First-principles data

compound & symmetry & case & method & remark & result \\
\hline
Na4LiSbO5 & Cm & - & AM05 & - & mean electron effective mass 0.38 m_e \\
C15 LaRh2 & - & - & DFT-HSE06 & - & density of states within about 0.4 eV of the Fermi level 0.440 states/eV per atom \\
AuGa2IrLa(100) & P4/nmm & 8.6 Å thick film & vdW-DF-C09 & - & density of states within about 0.2 eV of the Fermi level 0.564 states/eV per atom \\
Co2CuPt3(101) & P4/mmm & 5.2 Å thick film & DFT-PBEsol & - & density of states within about 0.2 eV of the Fermi level 1.159 states/eV per atom; spin polarisation near the Fermi level -46.20 %; largest spin moment on one atom 2.043 μB \\
Ba2PdPH & P21/m & - & EV93 & - & calculated band gap 0.50 eV \\
Br3FrMn & P6_3/mmc & neutral Fr vacancy, supercell of 30 atoms & DFT-r2SCAN & not the ground state & net spin moment of the cell 29 μB; largest spin moment on one atom 4.498 μB \\
AgSc6Zr2 & - & (10-10) surface slab, slab thickness of about 15 Å, surface indexed in the ordered cell & HSEsol & - & work function 3.71 eV \\
alpha-NbPd3 & - & substitutional Re impurity at the Nb site, substituted fraction x = 1/9 & DFT-PBEsol & - & substitution energy 2.35 eV \\